First-principles data

Calculations on interstitial O near the interface of Hf₀.₅Zr₀.₅O₂/SiO₂ on Si(001) (1.9 Å into the amorphous Hf0.5Zr0.5O2 from interface 3, the second interface of SiO2 with Hf0.5Zr0.5O2, bonded to 1 Hf + 1 O + 1 Zr at charge 0, bonded to 1 Hf + 1 Zr at charge -2) with HSE06 hybrid DFT (remark: one site in one model; one charge is only metastable; includes a wider rearrangement of the stack; the defect moves or rebonds away from this site; not converged with the cell's size; its depth differs with its charge; this method missed its lab check; includes rebonding) yield a configuration-coordinate difference ΔQ between the 0 and -2 charge states of 18.6 amu^½ Å.
With HSE06 on r2SCAN geometries, we obtain for a Ga atom (bonded to 4 O; 3.05 Å from the defect) at interstitial H (charge -1; as a hydroxyl; nearest metals Ga at 2.4 Å, In at 2.5 Å, In at 2.6 Å, Ga at 3.1 Å and In at 3.2 Å) in indium gallium oxide (amorphous, 1 In per 1 Ga) (remark: such values missed their lab check; a learned potential made the glass; metals trap two of the electrons, and in HSE06 such forms are almost never as stable as charge +1; includes a lasting rearrangement of the glass) a quadrupole interaction constant C_Q of the ⁷¹Ga nucleus of 20.1 MHz.